Simulation summary

Crystal  Space group  System  expt.  Functional  Remark  ΔH_f [eV per atom]
K3NaNb4O12  #229  -  -  HSE  -  -2.63
RuCu2  Cmcm  -  -  DFT-LDA  -  0.31
Ni2Cu3Au3  #10  -  -  r²SCAN  -  0.07
W2In2C  #194  -  -  GGA-PBEsol  -  0.13
C4H9NS3  P212121  -  -  r2SCAN+D3(BJ)  -  -0.13
CaZnGe  #194  -  -  PET-OMat-S (machine-learned potential)  -  -0.53
CoPtSi4  P4/mmm  -  -  LAK  -  -0.28
NiAg2Cu3Sn6  P3m1  -  -  rSCAN  doubtful: it includes the strain energy of another functional's geometry  0.01
Cu6InSn  #187  -  -  DFT-LDA  doubtful: it includes the strain energy of another functional's geometry  0.00
ScHfP2  #166  -  -  r²SCAN  -  -1.58
ScPt5As  P4/mmm  -  -  WC  doubtful: it includes the strain energy of another functional's geometry  -0.75
NaIF  #139  -  -  r²SCAN  -  -1.80
NiCo3  #129  -  -  WC  doubtful: it includes the strain energy of another functional's geometry  0.01
Rb3SiTe3  #12  -  -  HSE  -  -0.93
Li3LaAg4  #166  -  -  GAM  doubtful: it includes the strain energy of another functional's geometry  0.00
Y4Hf3Zr3O18  #8  -  -  MACE-MPA-0 (machine-learned potential)  -  -3.51
SiS2  #12  -  SiS2 (Ibam): formation enthalpy -250.6 kJ/mol (298 K)  PET-OMat-S+D3(BJ) (machine-learned potential)  -  -0.59
K2HgSiTe4  #125  P-42m chemical order, 100% hetero-pairs  -  r²SCAN  -  -0.64
SrAg2Pb2  #129  -  -  PET-MAD-S 1.6 (machine-learned potential)  -  -0.27
MnAu3Cu  #15  -  -  GGA-PBEsol  -  -0.02
Pt2B  #194  -  -  MACE-MPA-0 (machine-learned potential)  -  -0.20
CaSmCrO4  #36  -  -  PBE+U  -  -3.17
Ta2ZrS2Se4  #156  -  -  rev-vdW-DF2  -  -1.03
NbRh  #65  -  -  r²SCAN  -  -0.43
Ru4Ni3  #139  -  -  GGA-PBEsol  -  0.12
NaZnP  #187  -  -  BEEF-vdW  -  -0.41
C22H12S4  #2  -  -  HSE06+D3(BJ)  doubtful: the cell isn't fully relaxed  0.04
Ga2SnSi3O11  #1  -  -  r2SCAN+D3(BJ)  -  -2.45
Cs3SbO4  #44  -  -  AM05  doubtful: it includes the strain energy of another functional's geometry  -1.56
LiH3NBr  #4  -  -  DFT-LDA  doubtful: it includes the strain energy of another functional's geometry  -0.98
Cd2BO3F  R-3c  -  -  AM05  -  -1.75
Sr2TaZrO6  #148  -  -  MACE-MPA-0 (machine-learned potential)  -  -3.20